Simulation summary

Sc<sub>2</sub>InN<sub>3</sub> (10-10) surface (space group P-3m1), 8.4-Å-thick slab | r²SCAN | CBM depth below vacuum: 3.32 eV
In<sub>4</sub>Ga<sub>2</sub>Se<sub>5</sub>S (space group Cm), sheet, number of layers: 1 | HSE06@PBE (remark: doubtful) | CBM depth below vacuum: 4.00 eV